Computed values

[DFT-PBEsol] trigonal CsSe₂Y (P3̄m1, trigonal): mean electron mass = 0.46 m_e
[r²SCAN+rVV10] CsK2BiF6 (R3): mean electron mass = 1.15 m_e
[r²SCAN+rVV10] rhombohedral Cd₄MgS₂Se₃ (R3m, rhombohedral): mean electron mass = 0.14 m_e
[PBEsol+U] keutschite (AgAsCu₂S₄): mean electron mass = 0.12 m_e
[DFT-r2SCAN] rhombohedral AsLi₂Rb (R3̄m, rhombohedral): mean electron mass = 0.23 m_e
[OFR2] triclinic AlOPSe₃ (P1, triclinic) (remark: doubtful): mean electron mass = 1.11 m_e
[DFT-PBEsol] InGaS2Te (Cc): mean electron mass = 0.20 m_e
[DFT-HSE06] cubic Cl₆GeSr (Fm3̄m, cubic): mean electron mass = 0.47 m_e
[BEEF-vdW] tetragonal BaBiCaF (P4/nmm, tetragonal): mean electron mass = 0.76 m_e
[DFT-r2SCAN] orthorhombic Ba₃CaTe₄ (Cmmm, orthorhombic) (remark: doubtful): mean electron mass = 0.39 m_e
[N12] monoclinic Ga₅P₄Sb (Cm, monoclinic) (remark: doubtful): mean electron mass = 0.26 m_e
[optB86b-vdW] Nb2MoO8 (P1): mean electron mass = 1.03 m_e
[DFT-r2SCAN] In3Ga2Tl2P7 (R3m): mean electron mass = 0.04 m_e
[optB86b-vdW] rhombohedral P₄SSc₄Zn (R3m, rhombohedral): mean electron mass = 4.28 m_e
[DFT (LDA)] monoclinic InN₂Sc (C2/m, monoclinic): mean electron mass = 0.44 m_e
[r²SCAN-L] rhombohedral Al₂N₄ScY (R3m, rhombohedral): mean electron mass = 0.36 m_e
[DFT-PBEsol] rhombohedral Cd₃Hg₂S₇Zn₂ (R3m, rhombohedral): mean electron mass = 0.07 m_e
[mTASK] orthorhombic Ag₂BaSiTe₄ (I222, orthorhombic): mean electron mass = 0.38 m_e
[DFT-PBEsol] orthorhombic Ba₂F₆Pb (Immm, orthorhombic): mean electron mass = 0.95 m_e
[DFT-HSE06] tetragonal Ba₃Lu₂S₆ (I4/mmm, tetragonal): mean electron mass = 0.90 m_e
[PBEsol+D3(BJ)] AsSeCl (P63mc): mean electron mass = 0.28 m_e
[r²SCAN+D3(BJ)] orthorhombic InS₃Sb (Pmn2₁, orthorhombic): mean electron mass = 0.44 m_e
[rVV10] monoclinic CaI₄Sn (C2/m, monoclinic): mean electron mass = 0.39 m_e
[r²SCAN+D3(BJ)-ATM] tetragonal Br₂FrK₂ORb (I4mm, tetragonal): mean electron mass = 0.37 m_e